Simulation summary

Compound  Space group  Theory  Result
LuSc2Ni3Pb3  Amm2  DFT (r2SCAN)  magnetization M 0.0 μ_B/atom
CrTiO$_3$(OH)  Pmc2$_1$, no. 26  r2SCAN+U  magnetization M 0.0 μ_B/atom
RbNaS$_3$  Cmc2$_1$, no. 36  r2SCAN+rVV10  volumetric mass density 2.52 g/cm³; decomposition energy (negative if stable) 22 meV atom⁻¹; cohesive energy 3.12 eV/atom
Lu$_2$TeO$_6$  P4$_2$/mnm, no. 136  DFT (PBE)  formation energy per atom -2.4 eV/atom
Y$_2$MnCo$_3$  C2/m, no. 12  DFT (r2SCAN)  calculated electronic band gap 0.0 eV
TmRhTe  F$\bar{4}$3m, no. 216  DFT (PBE)  formation energy per atom -1.1 eV/atom
CN  Pnnm, no. 58  DFT (r2SCAN)  magnetization M 0.0 μ_B/atom
BiScO$_3$  C2/c, no. 15  hybrid DFT (HSE06)  calculated minimum direct energy gap 4.05 eV
Pt4Al  I4/m  DFT (PBE)  volumetric mass density 17.47 g/cm³; decomposition energy (negative if stable) 104 meV atom⁻¹; cohesive energy 5.57 eV/atom; DOS at the Fermi level 1.15 per eV per atom
LuNi$_5$P$_3$  Cmcm, no. 63  DFT (r2SCAN)  magnetization M 0.0 μ_B/atom
U$_4$PdGa$_{12}$  Im$\bar{3}$m, no. 229  DFT (r2SCAN)  volumetric mass density 9.84 g/cm³; decomposition energy (negative if stable) -47 meV atom⁻¹; cohesive energy 4.01 eV/atom; DOS at the Fermi level 0.34 per eV per atom
KTiH$_5$  P4/n, no. 85  DFT (PBE)  calculated minimum direct energy gap 1.99 eV
GeP$_2$S  Pmn2$_1$, no. 31  HISS  calculated HISS band gap 1.48 eV; calculated excess of the smallest direct bandgap over the fundamental bandgap at the HISS level 0.11 eV
Au$_4$Ti$_5$N$_4$  R$\bar{3}$m, no. 166  DFT (r2SCAN)  formation energy per atom -1.3 eV/atom
ordered Cs$_{1.5}$Li$_{0.5}$PtSe$_2$  Immm, no. 71  hybrid DFT (HSE06)  calculated electronic band gap 1.8 eV
Sr$_2$SiSe$_4$  P2$_1$/m, no. 11  DFT (PBE)  magnetization M 0.0 μ_B/atom